Compound & Method & Remark & Result \\
\hline
substitutional Cl at the O site in amorphous InGaZnO4 quenched at 3 K/ps & HISS & a learned potential made the glass; not checked against measurements; some of its traps are shallow in r2SCAN, and may ionise in a larger cell & σ of ε(+1/-1) over sites 0.12 eV \\
amorphous indium gallium zinc oxide (In:Ga:Zn = 1:3:2 in atomic ratio) with interstitial oxygen & HSE06 (relaxed in HSE06) & a learned potential made the glass; not checked against measurements, and a related check on crystals missed & σ of ε(0/-2) over sites 0.21 eV; σ of ε(0/-1) over sites 0.25 eV; σ of ε(-1/-2) over sites 0.24 eV; standard deviation of ε(0/-2) − E_VBM across sites 0.22 eV; standard deviation of ε(0/-1) − E_VBM across sites 0.27 eV; standard deviation of ε(-1/-2) − E_VBM across sites 0.24 eV \\
amorphous indium gallium zinc oxide (In:Ga:Zn = 10:1:1 in atomic ratio) with interstitial hydrogen & hybrid DFT (HSE06) & a learned potential made the glass; not checked against measurements; the RPA puts such levels lower in energy; some of its traps are shallow in r2SCAN, and may ionise in a larger cell & σ of ε(+1/-1) over sites 0.26 eV; σ of ε(+1/-1) over sites, after any downhill hop at each charge 0.24 eV \\
nitrogen substituting for oxygen in amorphous indium zinc oxide with In:Zn = 1:1 & DD-PBE0 & a learned potential made the glass; not checked against measurements, and a related check on crystals missed & σ of ε(+1/-1) over sites 0.24 eV; standard deviation of ε(+1/-1) − E_VBM across sites 0.29 eV \\
an O vacancy holding one H in amorphous In-Ga-Zn oxide (In:Ga:Zn = 5:1:6) & HSE06 (relaxed in HSE06) & a learned potential made the glass; not checked against measurements; the RPA puts such levels lower in energy; leaves out sites that trap nothing; some of its traps are shallow in r2SCAN, and may ionise in a larger cell & σ of ε(+1/-1) over sites 0.32 eV; σ of ε(+1/-1) over sites, after any downhill hop at each charge 0.31 eV \\
H interstitial in amorphous Ga-Zn-O (Ga:Zn = 5:1) & HISS & a learned potential made the glass; not checked against measurements; some of its traps are shallow in r2SCAN, and may ionise in a larger cell & σ of ε(+1/-1) over sites 0.17 eV; σ of ε(+1/-1) over sites, after any downhill hop at each charge 0.18 eV \\
F on O's site in amorphous In-Ga-Zn oxide (In:Ga:Zn = 5:1:3) & DD-PBE0 & a learned potential made the glass; not checked against measurements; some sites trap no further electrons; some of its traps are shallow in r2SCAN, and may ionise in a larger cell & σ of ε(+1/-1) over sites 0.31 eV \\
O-site N dopant in amorphous InGaZnO (In/Ga/Zn = 2/1/1) & hybrid DFT (HSE06) & a learned potential made the glass; not checked against measurements, and a related check on crystals missed; a single hole may be bound too weakly & σ of ε(+1/0) over sites 0.41 eV; σ of ε(0/-1) over sites 0.37 eV; standard deviation of ε(+1/0) − E_VBM across sites 0.40 eV; standard deviation of ε(0/-1) − E_VBM across sites 0.39 eV \\
H at an O vacancy site in amorphous In Zn oxide with In and Zn in the atomic ratio 5:1 & hybrid DFT (HSE06) & a learned potential made the glass; not checked against measurements; the RPA puts such levels lower in energy; leaves out sites that trap nothing; some of its traps are shallow in r2SCAN, and may ionise in a larger cell & σ of ε(+1/-1) over sites 0.30 eV; σ of ε(+1/-1) over sites, after any downhill hop at each charge 0.23 eV \\
oxygen vacancy (V_O) in amorphous indium zinc oxide with In:Zn = 1:5 & DD-PBE0 & a learned potential made the glass; not checked against measurements; some of its traps are shallow in r2SCAN, and may ionise in a larger cell & σ of ε(+2/0) over sites 0.34 eV; σ of ε(+2/0) over sites, after any downhill hop at each charge 0.32 eV; standard deviation among sites of the +2/0 charge transition level, both charge states confined to one site 0.30 eV \\
N on O's site in amorphous In-Ga-Zn oxide (In:Ga:Zn = 4:1:1) & HISS & a learned potential made the glass; not checked against measurements, and a related check on crystals missed; a single hole may be bound too weakly & σ of ε(+1/0) over sites 0.46 eV; σ of ε(0/-1) over sites 0.44 eV; standard deviation of ε(+1/0) − E_VBM across sites 0.51 eV; standard deviation of ε(0/-1) − E_VBM across sites 0.41 eV \\
substitutional N at the O site in amorphous In2O3 & hybrid DFT (HSE06) & a learned potential made the glass; not checked against measurements, and a related check on crystals missed & σ of ε(+1/-1) over sites 0.23 eV; standard deviation of ε(+1/-1) − E_VBM across sites 0.27 eV \\
F on O's site in amorphous In-Ga-Zn oxide (In:Ga:Zn = 1:4:1) & HISS & a learned potential made the glass; not checked against measurements; some of its traps are shallow in r2SCAN, and may ionise in a larger cell & σ of ε(+1/-1) over sites 0.24 eV \\
O-site N dopant in amorphous InGaZnO (In/Ga/Zn = 2/3/1) & hybrid DFT (HSE06) & a learned potential made the glass; not checked against measurements, and a related check on crystals missed & σ of ε(+1/-1) over sites 0.26 eV; standard deviation of ε(+1/-1) − E_VBM across sites 0.24 eV \\
H interstitial in amorphous In-Ga-O (In:Ga = 2:1) & HISS & a learned potential made the glass; not checked against measurements; some of its traps are shallow in r2SCAN, and may ionise in a larger cell & σ of ε(+1/-1) over sites 0.25 eV; σ of ε(+1/-1) over sites, after any downhill hop at each charge 0.24 eV \\
chlorine substituting for oxygen in amorphous indium zinc oxide with In:Zn = 1:3 & HISS & a learned potential made the glass; not checked against measurements; some sites trap no further electrons; some of its traps are shallow in r2SCAN, and may ionise in a larger cell & σ of ε(+1/-1) over sites 0.41 eV \\
amorphous indium gallium zinc oxide (In:Ga:Zn = 2:1:2 in atomic ratio) with interstitial hydrogen & DD-PBE0 & a learned potential made the glass; not checked against measurements; some of its traps are shallow in r2SCAN, and may ionise in a larger cell & σ of ε(+1/-1) over sites 0.25 eV; σ of ε(+1/-1) over sites, after any downhill hop at each charge 0.23 eV \\
H interstitial in amorphous In-Ga-O (In:Ga = 1:5) & DD-PBE0 & a learned potential made the glass; not checked against measurements; some of its traps are shallow in r2SCAN, and may ionise in a larger cell & σ of ε(+1/-1) over sites 0.22 eV; σ of ε(+1/-1) over sites, after any downhill hop at each charge 0.25 eV \\
N on O's site in amorphous In-Ga oxide (In:Ga = 3:1) & HISS & a learned potential made the glass; not checked against measurements, and a related check on crystals missed; a single hole may be bound too weakly & σ of ε(+1/0) over sites 0.39 eV; σ of ε(0/-1) over sites 0.47 eV; standard deviation of ε(+1/0) − E_VBM across sites 0.41 eV; standard deviation of ε(0/-1) − E_VBM across sites 0.48 eV \\
substitutional N at the O site in amorphous Ga2O3 & DFT (r2SCAN) & a learned potential made the glass; not checked against measurements, and a related check on crystals missed & σ of ε(+1/-1) over sites 0.25 eV; standard deviation of ε(+1/-1) − E_VBM across sites 0.28 eV \\
amorphous indium gallium zinc oxide (In:Ga:Zn = 1:3:6 in atomic ratio) with interstitial hydrogen & HISS & a learned potential made the glass; not checked against measurements & RMS deviation of the transition level E(+1/-1) from its site average (only the hydride considered at q = -1) 0.23 eV \\
an O vacancy in amorphous In-Ga-Zn oxide (In:Ga:Zn = 4:2:3) & HSE06 (relaxed in HSE06) & a learned potential made the glass; not checked against measurements; the RPA puts such levels lower in energy; leaves out sites that trap nothing; some of its traps are shallow in r2SCAN, and may ionise in a larger cell & σ of ε(+2/0) over sites 0.38 eV; σ of ε(+2/0) over sites, after any downhill hop at each charge 0.30 eV \\
fluorine substituting for oxygen in amorphous gallium zinc oxide with Ga:Zn = 1:5 & DFT (r2SCAN) & a learned potential made the glass; not checked against measurements; some of its traps are shallow in r2SCAN, and may ionise in a larger cell & σ of ε(+1/-1) over sites 0.24 eV \\
interstitial O in amorphous In-Ga-Zn oxide (In:Ga:Zn = 3:1:1) & hybrid DFT (HSE06) & a learned potential made the glass; not checked against measurements, and a related check on crystals missed & σ of ε(0/-2) over sites 0.25 eV; standard deviation of ε(0/-2) − E_VBM across sites 0.24 eV \\
O interstitial in amorphous In-Ga-O (In:Ga = 1:2) & DD-PBE0 & a learned potential made the glass; not checked against measurements, and a related check on crystals missed & σ of ε(0/-2) over sites 0.20 eV; standard deviation of ε(0/-2) − E_VBM across sites 0.21 eV \\
O-site N dopant in amorphous InGaZnO (In/Ga/Zn = 1/2/1) & DD-PBE0 & a learned potential made the glass; not checked against measurements, and a related check on crystals missed; a single hole may be bound too weakly & σ of ε(+1/0) over sites 0.57 eV; σ of ε(0/-1) over sites 0.40 eV; standard deviation of ε(+1/0) − E_VBM across sites 0.56 eV; standard deviation of ε(0/-1) − E_VBM across sites 0.41 eV \\
two H sitting in one O vacancy of amorphous In-Ga-Zn oxide having In:Ga:Zn = 3:2:1 & HISS & a learned potential made the glass; not checked against measurements & σ of ε(+2/0) over sites 0.17 eV; σ of ε(+2/0) over sites, after any downhill hop at each charge 0.21 eV \\
H at an O vacancy site in amorphous In Zn oxide with In and Zn in the atomic ratio 2:1 & hybrid DFT (HSE06) & a learned potential made the glass; not checked against measurements; the RPA puts such levels lower in energy; leaves out sites that trap nothing; some of its traps are shallow in r2SCAN, and may ionise in a larger cell & σ of ε(+1/-1) over sites 0.34 eV; σ of ε(+1/-1) over sites, after any downhill hop at each charge 0.32 eV \\
N on O's site in amorphous In-Ga-Zn oxide (In:Ga:Zn = 1:1:2) & HISS & a learned potential made the glass; not checked against measurements, and a related check on crystals missed; a single hole may be bound too weakly & σ of ε(+1/0) over sites 0.51 eV; σ of ε(0/-1) over sites 0.37 eV; standard deviation of ε(+1/0) − E_VBM across sites 0.51 eV; standard deviation of ε(0/-1) − E_VBM across sites 0.35 eV \\
O-site N dopant in amorphous InGaZnO (In/Ga/Zn = 3/1/2) & HISS & a learned potential made the glass; not checked against measurements, and a related check on crystals missed & σ of ε(+1/-1) over sites 0.24 eV; standard deviation of ε(+1/-1) − E_VBM across sites 0.27 eV \\
F on O's site in amorphous In-Ga-Zn oxide (In:Ga:Zn = 1:1:4) & HSE06 (relaxed in HSE06) & a learned potential made the glass; not checked against measurements; some of its traps are shallow in r2SCAN, and may ionise in a larger cell & σ of ε(+1/-1) over sites 0.27 eV \\